According to dielectric-dependent range-separated hybrid r²SCAN, free-standing 2H-MoS₂ monolayer with Ta at the Mo site (remark: such values missed their lab check) has a transition level above valence band (+1/0) of 0.14 eV, a transition level below conduction band (+1/0) of 2.61 eV, a transition level relative to the vacuum level (+1/0) of -6.52 eV, a transition level above valence band (0/-1) of 0.97 eV, a transition level below conduction band (0/-1) of 1.78 eV and a transition level relative to the vacuum level (0/-1) of -5.68 eV.
At the DD-RSH-CAM level, silver substituting for aluminum in α-Al₂O₃ (remark: less sure for a partly filled d or f shell; the host's gap may be too wide) shows a transition level above valence band (+2/+1) of 1.61 eV, a transition level below conduction band (+2/+1) of 8.37 eV, a transition level above valence band (+1/0) of 2.03 eV, a transition level below conduction band (+1/0) of 7.95 eV, a transition level above valence band (0/-1) of 3.83 eV and a transition level below conduction band (0/-1) of 6.15 eV.
At the DD-RSH-CAM level, titanium substituting for indium in ZnInGaO₄ (space group R3m) (remark: less sure for a partly filled d or f shell; the host's gap may be too wide; this method missed its lab check) shows a transition level above valence band (+1/0) of 3.87 eV and a transition level below conduction band (+1/0) of 0.60 eV.
According to HSE06 hybrid DFT, Ag on Hf's site in monoclinic HfO2 (space group P21/c) (net spin 0 μB at charge +1 and 1 μB at charge 0) (remark: one charge is never the lowest (negative U)) has a transition level above valence band (+1/0) of 1.50 eV and a transition level below conduction band (+1/0) of 4.22 eV.
At the DD-RSH-CAM level, interstitial nitrogen in beta-SiC (remark: a lower state may be missing; a charge may not be stable; this method missed its lab check) shows a transition level above valence band (0/-1) of 2.41 eV and a transition level below conduction band (0/-1) of 0.04 eV.
According to HSE06 hybrid DFT, interstitial phosphorus in cubic Y₂O₃ (space group Ia-3) (remark: a lower state may be missing; the host's gap may be too narrow; this method missed its lab check) has a transition level above valence band (+3/+1) of 3.27 eV, a transition level below conduction band (+3/+1) of 2.39 eV, a transition level above valence band (+1/-1) of 3.73 eV, a transition level below conduction band (+1/-1) of 1.92 eV, a transition level above valence band (-1/-3) of 4.11 eV and a transition level below conduction band (-1/-3) of 1.54 eV.
According to HSE06 hybrid DFT, rhodium substituting for indium in zinc-blende InAs (remark: spin-orbit coupling matters here, and is left out; less sure for a partly filled d or f shell; a lower state may be missing; this method missed its lab check) has a transition level above valence band (+1/0) of 0.30 eV and a transition level below conduction band (+1/0) of 0.12 eV.
At the HSE06 hybrid DFT level, phosphorus substituting for fluorine in fluorite CaF₂ (remark: the host's gap may be too narrow) shows a transition level above valence band (0/-1) of 6.03 eV, a transition level below conduction band (0/-1) of 3.41 eV, a transition level above valence band (-1/-2) of 7.22 eV and a transition level below conduction band (-1/-2) of 2.22 eV.
According to r²SCAN+rVV10, isolated Bi adatom on an unsupported GaSe monolayer (remark: such values missed their lab check) has a transition level above valence band (+2/+1) of -0.80 eV, a transition level below conduction band (+2/+1) of 3.39 eV, a transition level relative to the vacuum level (+2/+1) of -6.89 eV, a transition level above valence band (+1/0) of 0.86 eV, a transition level below conduction band (+1/0) of 1.73 eV and a transition level relative to the vacuum level (+1/0) of -5.22 eV.
At the rev-vdW-DF2 level, the W adatom at the Se surface of suspended single-layer Janus 2H-WSSe (remark: the same atoms are lower as another defect; its spin or shape changed in this method; such values missed their lab check) shows a transition level above valence band (+1/0) of 0.29 eV, a transition level below conduction band (+1/0) of 1.45 eV and a transition level relative to the vacuum level (+1/0) of -5.35 eV.
At the r²SCAN with HSE06 band edges level, interstitial oxygen in cubic AlP (remark: a lower state may be missing) shows a transition level above valence band (0/-2) of 1.71 eV and a transition level below conduction band (0/-2) of 0.57 eV.
According to HSE06 hybrid DFT, adsorbed S atom (S_ad) on free-standing monolayer 1T-ZrS₂ (remark: the defect holds the carrier little better than the perfect sheet does; one charge is never the lowest in HSE06 (negative U); such values missed their lab check) has a transition level above valence band (+1/0) of 0.13 eV, a transition level below conduction band (+1/0) of 1.93 eV and a transition level relative to the vacuum level (+1/0) of -6.98 eV.
According to r2SCAN meta-GGA, sulfur substituting for oxygen in rock-salt MgO (total magnetization (μB): 1 for q = +1, 0 for q = 0) (remark: this method missed its lab check) has a transition level above valence band (+1/0) of 0.11 eV and a transition level below conduction band (+1/0) of 5.58 eV.
At the DD-r²SCAN level, silver substituting for aluminum in 2H-AlN (lowest formation energy configuration for each q) (remark: not checked against measurements) shows a transition level above valence band (-1/-2) of 2.96 eV, a pressure coefficient of the transition level's height above the valence band (-1/-2) of 11 meV/GPa and a pressure coefficient of the transition level's depth below the conduction band (-1/-2) of 33 meV/GPa.
At the r²SCAN with HSE06 band edges + a polaron self-interaction correction level, potassium substituting for indium in ordered In₀.₁₂₅Al₀.₈₇₅N (space group Cm) (alloy with an ordered atomic arrangement) (remark: the host's gap may be too narrow) shows a transition level above valence band (-1/-2) of 2.67 eV and a transition level below conduction band (-1/-2) of 1.86 eV.
According to r²SCAN+rVV10, free-standing 2H-WSe₂ monolayer with Pd at the W site (remark: such values missed their lab check) has a transition level above valence band (+1/0) of 0.20 eV, a transition level below conduction band (+1/0) of 1.50 eV, a transition level relative to the vacuum level (+1/0) of -5.15 eV, a transition level above valence band (0/-1) of 1.16 eV, a transition level below conduction band (0/-1) of 0.54 eV and a transition level relative to the vacuum level (0/-1) of -4.18 eV.
At the HSE06 hybrid DFT level, interstitial aluminum in 2H-WS₂ (remark: a lower state may be missing; a charge may not be stable; this method missed its lab check) shows a transition level above valence band (+3/+2) of 0.02 eV and a transition level below conduction band (+3/+2) of 1.57 eV.
At the rev-vdW-DF2 level, Au on Se's site in free-standing monolayer InSe (remark: such values missed their lab check) shows a transition level above valence band (0/-1) of 1.70 eV, a transition level below conduction band (0/-1) of -0.23 eV and a transition level relative to the vacuum level (0/-1) of -4.46 eV.
At the HSE06 hybrid DFT level, ruthenium substituting for scandium in ordered Sc₀.₁₂₅Al₀.₈₇₅N (space group Cm) (alloy with an ordered atomic arrangement) (remark: less sure for a partly filled d or f shell; the host's gap may be too narrow) shows a transition level above valence band (+2/+1) of 1.13 eV, a transition level below conduction band (+2/+1) of 4.25 eV, a transition level above valence band (+1/0) of 3.09 eV, a transition level below conduction band (+1/0) of 2.29 eV, a transition level above valence band (0/-1) of 3.71 eV and a transition level below conduction band (0/-1) of 1.66 eV.
According to HSE06 hybrid DFT, interstitial Ni in h-BN (space group P63/mmc) (remark: a lower state may be missing; less sure for a partly filled d or f shell; a charge may not be stable; the host's gap may be too narrow; this method missed its lab check) has a transition level above valence band (0/-2) of 5.31 eV and a transition level below conduction band (0/-2) of 0.20 eV.
According to HISS, a nitrogen monovacancy in beta-Si₃N₄ (N site type: 3 × Si at mean 1.73 Å, spin polarization 1 μB at q = +2 and 0 μB at q = +1) (remark: one charge is never the lowest (negative U); this method missed its lab check) has a transition level above valence band (+2/+1) of 0.69 eV and a transition level below conduction band (+2/+1) of 5.94 eV.
According to r²SCAN+rVV10, adsorbed Ti atom (Ti_ad) on free-standing monolayer 1T-PtS₂ (remark: the same atoms are lower as another defect; such values missed their lab check) has a transition level above valence band (+2/0) of -0.04 eV, a transition level below conduction band (+2/0) of 2.10 eV and a transition level relative to the vacuum level (+2/0) of -6.72 eV.
According to dielectric-dependent range-separated hybrid r²SCAN, the Y adatom defect in free-standing monolayer MoSe₂ (2H phase) (remark: the defect holds the carrier little better than the perfect sheet does; the same atoms are lower as another defect; such values missed their lab check) has a transition level above valence band (0/-1) of 2.44 eV, a transition level below conduction band (0/-1) of -0.01 eV and a transition level relative to the vacuum level (0/-1) of -3.54 eV.
According to DD-r²SCAN, an oxygen self-interstitial in bixbyite In₂O₃ (space group Ia-3) (lowest formation energy configuration for each q) (remark: not checked against measurements) has a transition level above valence band (+2/+1) of 0.91 eV, a pressure coefficient of the transition level's height above the valence band (+2/+1) of -10 meV/GPa and a pressure coefficient of the transition level's depth below the conduction band (+2/+1) of 45 meV/GPa.